[r2SCAN] Ni6PtGa (P-6m2): heat of formation = -0.1 eV atom⁻¹